{"formula": "tetragonal (P42/nmc) ZrO2 with Ge on 6.25% of the cation sites and Ce on 6.25% of the cation sites", "case": "stress-free, one quasi-random Zr28Ge2Ce2O64 cell", "xc": "r2SCAN+rVV10", "theoretical density [g/cm^3]": 6.175, "effective infrared-active mode frequency [cm⁻¹]": 264}